DFT results

Q: What does HSE06 give for Pt on Sn's site in rutile SnO2 (P42/mnm) (charge +1, spin 1/2, about D2h symmetry, nucleus: Sn with 6 O at 2.06 to 2.08 Å, 3.2 Å from the atom with the most spin, mean of 2 alike) (remark: the isotropic part lacks core polarization)?
A: The Fermi contact term of the ¹¹⁹Sn hyperfine interaction is 24.3 MHz and the ¹¹⁹Sn dipolar hyperfine coupling T (A∥ = a_iso + 2T) is 0.34 MHz.